Task: estimate the r²SCAN result for the monoclinic InCd2AgS4(11-1) surface (Cm, monoclinic).
Answer: E_surf 0.40 J m⁻²